Calculated properties

[r2SCAN+rVV10] SrAs2O4 (C2/m): volume = 17.0 Å³/atom